DFT-HSE06 run on (010) In3PAsSb surface (Imm2, #44), 8.9 Å thick finished: calculated smallest direct gap = 1.274 eV
DFT-PBE run on TiSiC2 (R3m, #160) finished: calculated smallest direct gap = 1.390 eV
DFT (LDA) run on (010) Ga3As2Sb surface (Imm2, #44), 18.8 Å thick finished: calculated smallest direct gap = 0.298 eV
DFT (LDA) run on (010) Ti2N2O surface (Cc, #9), 5.1 Å thick finished: calculated smallest direct gap = 1.615 eV
DFT-PBEsol run on (11-20) Mg3SSeTe surface (P3m1, #156), 4.2 Å thick finished: calculated smallest direct gap = 3.096 eV
HSE06@PBE run on (010) Cd3SSeTe surface (Imm2, #44), 6.6 Å thick finished: calculated smallest direct gap = 1.910 eV
HSE03 run on ZnSnSb2 (I-42d) finished: calculated smallest direct gap = 0.428 eV; vs experiment: band gap = 0.4 eV (chalcopyrite)
DFT-PBE run on (100) ordered Sn0.5Ge0.5O2 surface (P-421m, #113), 4.6 Å thick finished: calculated smallest direct gap = 2.662 eV
HSE06@PBE run on rock salt LiF finished: calculated smallest direct gap = 11.42 eV; vs experiment: band gap = 14.2 eV
HSE06+D3(BJ) run on InGaZnO4 (R3m, #160) finished: calculated smallest direct gap = 3.001 eV; vs experiment: InGaZnO4 (R-3m): band gap = 3.5 eV (single crystal)
PBE+D3(BJ) run on InBAsP (Pmn21, #31) finished: calculated smallest direct gap = 0.210 eV
DFT (LDA) run on ordered W0.5Mo0.5O3 (Pm, #6), 2D sheet, N = 2 layers finished: calculated smallest direct gap = 1.677 eV